hybrid DFT (HSE06) predicts that AlIn2GaN4 [I-4] has a calculated electronic band gap of 2.08 eV.
r²SCAN+rVV10 predicts that Ni substituting for Pd (NiPd) in YPdAs2 [C2/m] (on 1 of 8 sublattice sites) (remark: doubtful: the cells may differ in a second way, such as a distortion that only some of them made, so their differences needn't come from the stated change) has a density of states N(E) averaged over approximately E_F ± 0.4 eV of 0.574 states/eV per atom.
SevenNet-l3i5 (machine-learned potential) predicts that the (001) surface of Rb3Cd2Cl7 [I4/mmm] (13.1 Å film) has a surface energy σ of 0.09 J m-2.
EAM (force field) predicts that Cu3Al4 [R3m] has a V/N of 13.6 Å³ per atom.
MACE-MPA-0+D3(BJ) (machine-learned potential) predicts that Sc2Bi3SbTe9 [Cm] has an arithmetic mean of the Voigt and Reuss shear moduli of 18.87 GPa, a Hill Young's modulus E_H of 47.18 GPa and a Hill-averaged Poisson ratio of 0.250.
DFT-PBEsol predicts that a neutral Sb vacancy (VSb) (site 2 of 7) in Ga6AlSb7 [Cm] (vs. pure elements, 42 atoms/cell) (remark: doubtful) has a formation enthalpy of 2.62 eV.
DFT (r2SCAN) gives the (010) face of In2Al3P4Sb [Cm] (8.2 Å thick film) a surface energy σ of 0.74 J m-2.
r²SCAN+rVV10 predicts that Au substituting for Mg (AuMg) in MgTi2Sn [P4/mmm] (on 1 of 8 sublattice sites) has a density of states N(E) averaged over approximately E_F ± 0.4 eV of 0.905 states/eV per atom.
MGGAC gives the (110) face of Mg3La4Y [P4/mmm] (13.6 Å thick film) a work function Φ of 3.06 eV.
hybrid DFT (HSE06) gives an antimony substitutional on lutetium in fergusonite lutetium orthoniobate [C2/c] (25% Sb) a calculated widest DOS gap near the Fermi level E_F of 3.450 eV and a calculated HOMO-LUMO gap of 3.450 eV.
DFT (LDA) predicts that CaGa2SiN4 [I-42m] has a hole eff. mass (directional harmonic avg.) of 1.046 mₑ.
HSEsol gives a neutral native F interstitial (F_i) in CsLaPbF6 [P3] (simulation box of 27 atoms) a calculated widest DOS gap near the Fermi level E_F of 4.452 eV, a calculated HOMO-LUMO gap of 1.517 eV, a net μ_spin per cell of 1 μB and a largest local spin magnetic moment μ_spin of 0.222 μB.
DFT-PBEsol predicts that Fr5HF4 [I4/m] has a V/N of 28.9 Å³ per atom.
PBEsol+DMFT gives the (100) face of CuClI [P-1] (12.1 Å thick film) a largest paramagnetic-state d-shell local moment at long times of 0.031 μB, a maximum short-time (τ = 0) d-shell moment of 0.335 μB and a m*/m_band of 1.003.
r²SCAN+rVV10 predicts that Fe substituting for Bi in Cu2InBi2Se2O4 [I4/mmm] (1 in 8) has a lattice constant a of 3.781 Å, a c lattice constant of 24.48 Å, an average bond length at the dopant site (4 nearest neighbors) of 1.837 Å and a volumetric strain based on volume per atom of -1.505 %.
DFT-PBEsol gives N substituting for C (NC) (site 1 of 4) in Si7C4Ge3 [P1] (on 1 of 8 sublattice sites) (remark: doubtful: the cells may differ in a second way, such as a distortion that only some of them made, so their differences needn't come from the stated change) an average bond length at the dopant site (4 nearest neighbors) of 2.020 Å.
hybrid DFT (HSE06) predicts that the (101) face of GdZnSn2 [P4/nmm] (11.9 Å thick film) has a work function Φ of 4.44 eV.
r²SCAN+rVV10 predicts that Na at the Sc position in scandium monotelluride (ScTe) [P63/mmc] (substituted fraction x = 1/16) has a substitutional energy of -0.05 eV.
PBEsol+SOC predicts that Ce substituting for Ti (CeTi) in anti-rutile Ti2N (25% Ce doping) has a density of states N(E) averaged over approximately E_F ± 0.4 eV of 1.192 states/eV per atom.
rMS-RPBEl predicts that Ta2Nb2W7Mo [P3m1] has a density of states N(E) averaged over approximately E_F ± 0.4 eV of 0.475 states/eV per atom.
DFT (r2SCAN) predicts that Hg substituting for In (site 1 of 2) in monoclinic InVO4 [C2/m] (1 in 4) (remark: doubtful) has a lattice constant a of 10.21 Å and an average bond length at the dopant site (6 nearest neighbors) of 2.288 Å.
DFT (r2SCAN) gives neutral antisite Co on the Al sublattice (CoAl) (site 3 of 3) in Co4PtAl5 [P4/mmm] (vs. pure elements, 40 atoms/cell) a formation enthalpy of 1.34 eV.
DFT (r2SCAN) predicts that Ga substituting for In (GaIn) (next to 12 In) in YIn7 [Fm-3m] (on 1 of 28 sublattice sites) has a density of states N(E) averaged over approximately E_F ± 0.4 eV of 0.455 states/eV per atom.
HISS gives Sn2OFBr [Cmme] an electron effective mass of 0.34 mₑ.